Simulation summary

## trigonal BaTlBi (P3m1, No. 156)
r2SCAN+rVV10 results
conduction-band effective mass: 0.24 m₀

## MgInTiCl6 (Cc)
r2SCAN+U+rVV10 results
conduction-band effective mass: 8.90 m₀

## triclinic Co(CH₄N₂S)₂(SCN)₂ (P-1, No. 2)
r2SCAN+rVV10 results
conduction-band effective mass: 31.00 m₀

## triclinic CsFe₂PdBr₈ (P1, No. 1)
r2SCAN+U+rVV10 results
conduction-band effective mass: 2.10 m₀

## Cs2(N3)I (P4/mbm)
r2SCAN+rVV10 results
conduction-band effective mass: 0.64 m₀

## monoclinic TlHgRuCl₆ (C2, No. 5)
r2SCAN+rVV10 results
conduction-band effective mass: 5.30 m₀

## tetragonal La₂MgN₂Cl₂ (I4/mmm, No. 139)
r2SCAN results
conduction-band effective mass: 0.71 m₀

## orthorhombic NaAuThSe₃ (Cmcm, No. 63)
r2SCAN+rVV10 results
conduction-band effective mass: 0.27 m₀

## tetragonal holmium vanadate (I4₁/a, No. 88)
r2SCAN results
conduction-band effective mass: 3.10 m₀

## triclinic C₁₄H₁₀O₄Sn (P-1, No. 2)
r2SCAN+rVV10 results
conduction-band effective mass: 5.40 m₀

## rhombohedral YBi₃O₆ (R-3, No. 148)
r2SCAN results
conduction-band effective mass: 1.10 m₀

## monoclinic Ac(SeO₄)Cl (C2/m, No. 12)
r2SCAN results
conduction-band effective mass: 0.87 m₀

## tetragonal Rb₂TiCl₅F (I4mm, No. 107)
r2SCAN+rVV10 results
conduction-band effective mass: 3.20 m₀

## triclinic C₂₄H₂₆N₈ (P-1, No. 2)
r2SCAN+rVV10 results
conduction-band effective mass: 4.70 m₀

## monoclinic CdGaBr₅ (C2/c, No. 15)
r2SCAN+rVV10 results
conduction-band effective mass: 0.33 m₀

## monoclinic Cs₄Au₂O (C2/m, No. 12)
r2SCAN results
conduction-band effective mass: 0.51 m₀

## monoclinic C₇H₁₂AgNO₃S (C2, No. 5)
r2SCAN+rVV10 results
conduction-band effective mass: 2.70 m₀

## orthorhombic KGe₃As₃ (Pnma, No. 62)
r2SCAN+rVV10 results
conduction-band effective mass: 0.36 m₀

## monoclinic Cs₂Ag₃CeF₁₂ (C2, No. 5)
r2SCAN results
conduction-band effective mass: 5.10 m₀

## LiCeBe2H8 (P-3)
r2SCAN results
conduction-band effective mass: 46.00 m₀

## RbIrSe2 (P-3m1)
r2SCAN+rVV10 results
conduction-band effective mass: 0.39 m₀

## Ni2In-type strontium dihydride
r2SCAN results
conduction-band effective mass: 0.45 m₀

## PbBi2MgO6 (R3)
r2SCAN results
conduction-band effective mass: 3.10 m₀

## trigonal LiSrScCl₆ (P-31c, No. 163)
r2SCAN+rVV10 results
conduction-band effective mass: 16.00 m₀